r2SCAN+rVV10 gives PdCoO₂(011̄2) on monoclinic HfO₂(111̄) (remark: this method failed a lab check: work of separation) a work per unit area to separate the interface into two free surfaces of 1.75 J/m^2.
r2SCAN+rVV10 predicts that Li(111) on cubic La(111) has a work per unit area to separate the interface into two free surfaces of 1.02 J/m^2, a shortest distance across the interface of 3.10 angstrom and a ΔΦ (Li relative to La) of -0.500 eV.
r2SCAN+rVV10 gives hexagonal NbN(101̄0) on Au(100), fit 2 a work per unit area to separate the interface into two free surfaces of 1.46 J/m^2, a shortest distance across the interface of 2.26 angstrom and a ΔΦ (NbN relative to Au) of 0.409 eV.
r2SCAN+rVV10 with HSE06 band edges predicts that a W₂C(101)/PbS(111) stack (remark: this method failed a lab check: a barrier's change between two metals on one substrate) has an E_F − E_v at the interface of 0.775 eV.
r2SCAN+rVV10 predicts that SiGe(110) on SiS₂(010) has a work per unit area to separate the interface into two free surfaces of 0.0745 J/m^2, a shortest distance across the interface of 3.44 angstrom and an interface dipole Δ of 0.510 eV.
r2SCAN+rVV10 with HSE06 band edges gives the 2D heterostructure PtTeS/MoSeS a CBO (PtTeS − MoSeS) of -0.838 eV.
r2SCAN+rVV10 with HSE06 band edges predicts that P-6m2 TaN(10-10) on P212121 KAs(001) (remark: this method failed a lab check: a barrier's change between two metals on one substrate) has an E_c − E_F at the interface of 1.25 eV and an E_F − E_v at the interface of 0.0986 eV.
r2SCAN+rVV10 with HSE06 band edges predicts that an Al(100)/KrF₂(112) stack (remark: this method failed a lab check: a barrier's change between two metals on one substrate) has an E_c − E_F at the interface of 0.377 eV and an E_F − E_v at the interface of 4.27 eV.